Computed values

DyMg2Rh3 (space group I4/mmm) by r²SCAN -> incompressibility 123 GPa
NbOI2 (space group C2) by r2SCAN+rVV10 -> incompressibility 30 GPa
Pd4Cu2AgH3 (space group I4mm) by r2SCAN+rVV10 -> incompressibility 167 GPa
Ta2Nb8O7 (space group P4/mmm) by r²SCAN -> incompressibility 240 GPa